Calculated properties

1. Ga<sub>7</sub>Ge<sub>2</sub> (Pmma, No. 51): r2SCAN meta-GGA formation energy from the elements 0.1 eV/atom
2. C<sub>3</sub>CoLa<sub>4</sub> (Pm-3m, No. 221): r2SCAN meta-GGA formation energy from the elements 0.3 eV/atom
3. Zr8CoPd8CuPb8 (P-42m): r2SCAN meta-GGA formation energy from the elements -0.5 eV/atom
4. LaNbO<sub>6</sub>Pt (P2<sub>1</sub>/c, No. 14): r2SCAN meta-GGA formation energy from the elements -2.4 eV/atom